## CsCl-type CoGa
DFT (r2SCAN) results
a: 2.843 Å
measured: a = 2.87 Å (CsCl (B2) type)

## Pd2CuSn in P4/mmm, #123, As substitutional on Sn, 1 in 8
DFT (r2SCAN) results
a: 3.971 Å
lattice parameter c: 7.766 Å
average nearest-neighbor distance at the 12-coordinate dopant site: 2.766 Å
relative change in volume per atom: -0.634 %

## ordered GaP0.5Sb0.5 in P3m1, #156
DFT (r2SCAN) results
a: 4.089 Å
lattice parameter c: 13.48 Å

## Ca2LuSbO6 in R-3, #148
hybrid DFT (HSE06) results
a: 5.711 Å
lattice parameter c: 13.88 Å
density: 6.008 g/cm3
mean distance to the closest neighbouring atom: 2.071 Å
shortest nearest-neighbor distance: 1.981 Å

## CdZnTe2 in P3m1, Sb substituting for Te (next to 1 Cd and 3 Zn), 1 in 18
DFT (r2SCAN) results
a: 4.450 Å
lattice parameter c: 7.401 Å
average nearest-neighbor distance at the 4-coordinate dopant site: 2.642 Å
relative change in volume per atom: -0.341 %

## YAg6Al4 in P-6m2, #187, Pb substitutional on Ag (4-fold site), 1 in 18
DFT (r2SCAN) results
a: 7.390 Å
lattice parameter c: 4.263 Å
average nearest-neighbor distance at the 4-coordinate dopant site: 2.839 Å
relative change in volume per atom: 2.034 %

## SrRu2GeAs in I4mm
DFT (r2SCAN) results
a: 4.252 Å
lattice parameter c: 10.63 Å

## BaIr2B2 in I4/mmm, #139, O substitutional on B, 1 in 10
DFT (r2SCAN) results
a: 4.013 Å
lattice parameter c: 11.30 Å
average nearest-neighbor distance at the 4-coordinate dopant site: 2.397 Å
relative change in volume per atom: 2.215 %

## CaFe4Sb12 skutterudite, Si substitutional on Sb, 1 in 24
DFT (r2SCAN) results
remark: doubtful
a: 9.151 Å
average nearest-neighbor distance at the 2-coordinate dopant site: 2.428 Å
relative change in volume per atom: -0.289 %

## SnTeS4, Ta substituting for Sn in a sheet, 1 in 12
DFT (r2SCAN) results
a: 3.741 Å
b: 6.516 Å
thickness d from the bottommost to the topmost atom: 3.068 Å
average nearest-neighbor distance at the 6-coordinate dopant site: 2.478 Å
relative change in area per atom: 0.194 %

## WCo2Al in P4/mmm, #123, Cr substitutional on W, 1 in 8
DFT (r2SCAN) results
a: 2.692 Å
lattice parameter c: 6.557 Å
average nearest-neighbor distance at the 12-coordinate dopant site: 2.597 Å
relative change in volume per atom: -1.049 %

## Y3MnAu5 in R-3, #148, Cd substitutional on Au (8-fold site), 1 in 20
DFT (PBEsol) results
a: 8.430 Å
lattice parameter c: 17.96 Å
average nearest-neighbor distance at the 2-coordinate dopant site: 2.843 Å
relative change in volume per atom: 0.566 %